HSE06 (partly with r2SCAN force constants) + T-matrix and Boltzmann transport gives Sb on C's site in 4H-SiC in P63mc (4H polytype, hexagonal (h) C site, charge +1, no free-carrier scattering, 1e20 defects/cm³, averaged over directions) (remark: the same calculation in r2SCAN missed its lab check on dopants that give free carriers; the defect's scattering is probably a little low; from a small supercell, whose images affect the defect strongly) a lattice thermal conductivity at 200 K of 219 W/(m K), a lattice thermal conductivity at 400 K of 119 W/(m K) and a lattice thermal conductivity at 600 K of 85.6 W/(m K).